Simulation summary

- substitutional chlorine impurity (Cl_O) in low-density (5.53 g cm⁻³) amorphous InGaZnO<sub>4</sub>, at an O site originally bonded to Ga at 1.87 Å, In at 2.11 Å, In at 2.24 Å, In at 2.42 Å, Fermi level at the conduction band minimum, against ½Cl2 and ½O2: DD-PBE0 (remark: a learned potential made the glass; not checked against measurements; one site in one model; includes a lasting rearrangement of the glass) formation energy at charge +1 3.00 eV
- interstitial H near the interface of nitrided SiO2 on 4H-SiC(11-20), 3.8 Å into the amorphous SiO2 from interface 2, bonded to 1 N at charge +1, bonded to 1 Si at charge -1: HSE06 (remark: one site in one model; its depth differs with its charge; this method missed its lab check; includes rebonding) total mass-weighted displacement, +1/-1 7.7 amu^½ Å
- O interstitial in an Ru(0001)/amorphous Al<sub>2</sub>O<sub>3</sub>/Ru(0001) stack, 1.4 Å from the electrode's outer plane at interface 1, 10.5×10¹³ per cm²: LAK (remark: one site in one model; includes a wider rearrangement of the stack; only its sign was checked against measurements) shift in electron barrier height (positive if the EWF increases) -0.19 eV
- electron attachment to an isolated TaF<sub>4</sub>(OH) molecule with dissociation into neutral TaF<sub>4</sub> and the OH⁻ anion: PBE0-D3(BJ)//ωB97X-D3(BJ) (remark: not checked against measurements) thermochemical onset at 0 K 3.31 eV
- Mo (Im-3m), N trapped at a vacancy, N next to 5 Mo, including the vacancy's formation, N taken from N2 gas: r2SCAN (remark: not checked against measurements) solution energy E<sub>sol</sub> excluding zero-point energy 1.68 eV, ZPE-corrected solution energy 1.70 eV
- rutile TiO2 with 2 Sc for Ti and 2 F for O in 8 formula units, lowest arrangement found, stress-free, space group P1, the ideal rutile cell's axes a ≤ b, single domain at 0 K and fixed strain: LDA (remark: the same calculation in r2SCAN+rVV10 missed its lab check; the cell is polar, so this may be a frozen ferroelectric's response; undoped rutile TiO2 comes out much too soft) secant permittivity along a between ±1 MV/cm 65.3, field-induced polarization along a at 1 MV/cm (stiffer sense) 5.53 μC/cm2, capacitive energy density at an a-axis electric field of 1 MV/cm with the stiffer polarity 2.74 J/cm³, field-induced polarization along a at 1 MV/cm (softer sense) 5.85 μC/cm2, a-axis stored energy density U at 1 MV/cm for the softer polarity 2.95 J/cm³
- HfSi (Pnma), 0.2 at.% excess Hf: r2SCAN + transition-state theory with r2SCAN vibrations (remark: this method missed its lab check on diffusion in compounds; a lower path may exist) activation energy for net-transport (not tracer) diffusion of Hf along the b axis at 300 °C 1.93 eV, log10 D_Hf (cm²/s) at 100 °C, ∥ b, net transport, not tracer -31.9, log10 D_Hf (cm²/s) at 300 °C, ∥ b, net transport, not tracer -22.7, log10 D_Hf (cm²/s) at 400 °C, ∥ b, net transport, not tracer -20.2, pre-exponential D<sub>0</sub> for net mass transport of Hf along [010], non-tracer 2e-06 cm²/s, activation volume ΔV* of the net-transport diffusion coefficient of Hf along b (not the tracer coefficient) 0.23 atomic volumes
- fifth transition state in the aqueous cleavage of the Si-N bond of Si(NH2)2F-NHSiH3 (a cluster model of silicon nitride) by water (helped by HF), 3 further explicit waters, etchant at 1 mol/L, associative path; at this point: 2 H transfers: B3LYP-D4/C-PCM silicon–nitrogen separation along the bond to the leaving group 1.781 Å, magnitude of the imaginary wavenumber 605 cm-1
- (10-10) 180° domain wall in wurtzite Al<sub>0.583</sub>Sc<sub>0.417</sub>N, the zigzag inversion boundary IDB*, one random arrangement of 216 sites: LDA on r2SCAN+rVV10 geometries (remark: not checked against measurements) DW energy 157 mJ/m², average activation energy per unit wall area for moving a flat domain wall by one step 221 mJ/m²
- Pca2₁ Hf<sub>0.5</sub>Zr<sub>0.5</sub>O<sub>2</sub> with Y on 6.25% and Ta on 6.25% of the cation sites, (001) film at -2% biaxial strain, one quasi-random Hf14Zr14Y2Ta2O64 cell, single domain, axis 1 the long one and 3 along the polarization as counted from fluorite: PBEsol (remark: not checked against measurements) elastic constant C<sub>11</sub> 436 GPa, elastic constant C<sub>22</sub> 392 GPa, elastic constant C<sub>33</sub> 401 GPa, elastic constant C<sub>23</sub> 148 GPa, elastic constant C<sub>13</sub> 142 GPa, elastic constant C<sub>12</sub> 195 GPa
- GaAs (F-43m), slip by 1/6[11-2] on (111), in the glide set: r2SCAN Burgers vector magnitude of the slip 2.314 Å
- one ruthenium atom on an unsupported, defect-free monolayer of 1H-WSe<sub>2</sub>: HSE06+rVV10 on r2SCAN+rVV10 geometries (remark: the same calculation in r2SCAN+rVV10 missed its lab check) −ΔE<sub>ads</sub> at the most stable site, relative to the free atom 1.95 eV, ΔE<sub>TS</sub> for atom permeation, referenced to the gas-phase atom -0.17 eV